[r²SCAN] Ca3C3S (space group Cm, monoclinic): bulk over shear modulus = 1.78, longitudinal sound speed = 6.37 km/s, transverse sound speed = 3.61 km/s, mean sound speed = 4.02 km/s, Debye temperature = 461 K, minimum lattice thermal conductivity = 1.1 W/(m K)
[r²SCAN] Sr4PtZr3O12 (space group P-1, triclinic): bulk over shear modulus = 1.95, longitudinal sound speed = 6.71 km/s, transverse sound speed = 3.70 km/s, mean sound speed = 4.12 km/s, Debye temperature = 516 K, minimum lattice thermal conductivity = 1.4 W/(m K)
[r²SCAN] SrSn(AsO4)2 (space group P-3, trigonal): bulk over shear modulus = 1.68, longitudinal sound speed = 4.30 km/s, transverse sound speed = 2.48 km/s, mean sound speed = 2.75 km/s, Debye temperature = 341 K, minimum lattice thermal conductivity = 0.89 W/(m K)
[r²SCAN] CaRh2O4 (space group Pnma, orthorhombic): bulk over shear modulus = 2.32, longitudinal sound speed = 6.87 km/s, transverse sound speed = 3.59 km/s, mean sound speed = 4.02 km/s, Debye temperature = 541 K, minimum lattice thermal conductivity = 1.6 W/(m K)
[r2SCAN+U] In2CrSbO8 (space group Cmmm, orthorhombic): bulk over shear modulus = 2.31, longitudinal sound speed = 7.01 km/s, transverse sound speed = 3.67 km/s, mean sound speed = 4.11 km/s, Debye temperature = 540 K, minimum lattice thermal conductivity = 1.6 W/(m K)
[r²SCAN] Ti6VIr5 (space group Cmmm) (remark: metallic, and in good metals electrons carry most of the heat): bulk over shear modulus = 2.62, longitudinal sound speed = 5.33 km/s, transverse sound speed = 2.68 km/s, mean sound speed = 3.01 km/s, Debye temperature = 365 K, minimum lattice thermal conductivity = 0.99 W/(m K)
[r²SCAN] Ca3Ga4Si2 (space group C2/m, monoclinic) (remark: metallic, and in good metals electrons carry most of the heat): bulk over shear modulus = 1.28, longitudinal sound speed = 5.64 km/s, transverse sound speed = 3.49 km/s, mean sound speed = 3.85 km/s, Debye temperature = 409 K, minimum lattice thermal conductivity = 0.90 W/(m K)
[r2SCAN+rVV10] SrPTe3 (space group P21/c, monoclinic): bulk over shear modulus = 2.23, longitudinal sound speed = 3.05 km/s, transverse sound speed = 1.61 km/s, mean sound speed = 1.80 km/s, Debye temperature = 168 K, minimum lattice thermal conductivity = 0.34 W/(m K)
[r²SCAN] Ca2CuZn4Ga3 (space group P-4m2, tetragonal) (remark: metallic, and in good metals electrons carry most of the heat): bulk over shear modulus = 2.53, longitudinal sound speed = 4.32 km/s, transverse sound speed = 2.20 km/s, mean sound speed = 2.47 km/s, Debye temperature = 278 K, minimum lattice thermal conductivity = 0.70 W/(m K)
[r2SCAN+rVV10] Ti2AsTe2 (space group R-3m, rhombohedral) (remark: metallic, and in good metals electrons carry most of the heat): bulk over shear modulus = 1.60, longitudinal sound speed = 3.64 km/s, transverse sound speed = 2.12 km/s, mean sound speed = 2.35 km/s, Debye temperature = 246 K, minimum lattice thermal conductivity = 0.54 W/(m K)
[r²SCAN] ordered Hf0.5Ti0.5Pt3 (space group P4/mmm, tetragonal) (remark: metallic, and in good metals electrons carry most of the heat): bulk over shear modulus = 2.14, longitudinal sound speed = 4.71 km/s, transverse sound speed = 2.53 km/s, mean sound speed = 2.83 km/s, Debye temperature = 337 K, minimum lattice thermal conductivity = 0.87 W/(m K)
[r²SCAN] Sc3Mg7 (space group C2/m, monoclinic) (remark: metallic, and in good metals electrons carry most of the heat): bulk over shear modulus = 1.78, longitudinal sound speed = 6.05 km/s, transverse sound speed = 3.43 km/s, mean sound speed = 3.81 km/s, Debye temperature = 400 K, minimum lattice thermal conductivity = 0.89 W/(m K)
[r2SCAN+rVV10] C16H14Cu2I2S2 (space group P-1): bulk over shear modulus = 2.13, longitudinal sound speed = 3.00 km/s, transverse sound speed = 1.61 km/s, mean sound speed = 1.80 km/s, Debye temperature = 231 K, minimum lattice thermal conductivity = 0.64 W/(m K)
[r²SCAN] Y3Zn2Ga7 (space group Cmmm, orthorhombic) (remark: metallic, and in good metals electrons carry most of the heat): bulk over shear modulus = 1.50, longitudinal sound speed = 4.86 km/s, transverse sound speed = 2.89 km/s, mean sound speed = 3.20 km/s, Debye temperature = 356 K, minimum lattice thermal conductivity = 0.83 W/(m K)
[r²SCAN] Mg2Au3Ga (space group P-3m1) (remark: metallic, and in good metals electrons carry most of the heat): bulk over shear modulus = 5.72, longitudinal sound speed = 3.23 km/s, transverse sound speed = 1.22 km/s, mean sound speed = 1.38 km/s, Debye temperature = 160 K, minimum lattice thermal conductivity = 0.47 W/(m K)
[r²SCAN] Ag3GeSe2S2 (space group C2, monoclinic) (remark: metallic, and in good metals electrons carry most of the heat): bulk over shear modulus = 4.74, longitudinal sound speed = 3.68 km/s, transverse sound speed = 1.49 km/s, mean sound speed = 1.69 km/s, Debye temperature = 175 K, minimum lattice thermal conductivity = 0.45 W/(m K)
[r²SCAN] Mg3Rh4In (space group R-3m, rhombohedral) (remark: metallic, and in good metals electrons carry most of the heat): bulk over shear modulus = 1.99, longitudinal sound speed = 5.34 km/s, transverse sound speed = 2.93 km/s, mean sound speed = 3.27 km/s, Debye temperature = 393 K, minimum lattice thermal conductivity = 1.0 W/(m K)
[r²SCAN] Nb2Ge (space group Pnma, orthorhombic) (remark: metallic, and in good metals electrons carry most of the heat): bulk over shear modulus = 1.87, longitudinal sound speed = 6.20 km/s, transverse sound speed = 3.46 km/s, mean sound speed = 3.86 km/s, Debye temperature = 446 K, minimum lattice thermal conductivity = 1.1 W/(m K)
[r²SCAN] Sc4Ag2InGa (space group R-3m, rhombohedral) (remark: metallic, and in good metals electrons carry most of the heat): bulk over shear modulus = 2.11, longitudinal sound speed = 4.84 km/s, transverse sound speed = 2.60 km/s, mean sound speed = 2.91 km/s, Debye temperature = 317 K, minimum lattice thermal conductivity = 0.75 W/(m K)
[r²SCAN] MnNi5Zn2 (space group I4/mmm, tetragonal) (remark: metallic, and in good metals electrons carry most of the heat): bulk over shear modulus = 2.27, longitudinal sound speed = 5.64 km/s, transverse sound speed = 2.97 km/s, mean sound speed = 3.32 km/s, Debye temperature = 439 K, minimum lattice thermal conductivity = 1.3 W/(m K)
[r²SCAN] In2Ta3S6 (space group R32, rhombohedral) (remark: metallic, and in good metals electrons carry most of the heat): bulk over shear modulus = 1.26, longitudinal sound speed = 3.25 km/s, transverse sound speed = 2.02 km/s, mean sound speed = 2.23 km/s, Debye temperature = 235 K, minimum lattice thermal conductivity = 0.51 W/(m K)
[r²SCAN] GeTa3(PO4)6 (space group R3, rhombohedral): bulk over shear modulus = 1.41, longitudinal sound speed = 5.54 km/s, transverse sound speed = 3.35 km/s, mean sound speed = 3.70 km/s, Debye temperature = 460 K, minimum lattice thermal conductivity = 1.2 W/(m K)
[r²SCAN] Sr2MgAu3Zn4 (space group P-4m2) (remark: metallic, and in good metals electrons carry most of the heat): bulk over shear modulus = 3.09, longitudinal sound speed = 3.36 km/s, transverse sound speed = 1.60 km/s, mean sound speed = 1.80 km/s, Debye temperature = 193 K, minimum lattice thermal conductivity = 0.47 W/(m K)
[r2SCAN+rVV10] SnTe2 (space group P-3m1, trigonal) (remark: metallic, and in good metals electrons carry most of the heat): bulk over shear modulus = 2.26, longitudinal sound speed = 2.49 km/s, transverse sound speed = 1.31 km/s, mean sound speed = 1.47 km/s, Debye temperature = 137 K, minimum lattice thermal conductivity = 0.28 W/(m K)